compound  symmetry  system  functional  remark  highest optical phonon frequency at Γ [1/cm]
V3W2  R-3m  -  HSE  without LO-TO splitting  296
rhombohedral Cd1 F6 Si1  R-3  biaxial ε∥ = -1%, (10-10) plane  GGA-PBEsol  without LO-TO splitting  690
trigonal Ag2 Ba1 Ca1 Zn2  P-3m1  -  HSE  without LO-TO splitting  175
BaMnZnF6  P312  -  MACE-MPA-0 (machine-learned potential)  without LO-TO splitting  404